Formula  Case  Method  Remark  ⁷¹Ga quadrupole coupling constant (C_Q) [MHz]
amorphous In-Ga-Zn-O (In:Ga:Zn = 1:4:1)  Ga atom (bonded to 5 O at 1.86 to 2.15 Å), quenched sample no. 4, free of defects  LAK on r²SCAN geometries  such values missed their lab check; a learned potential made the glass  20.4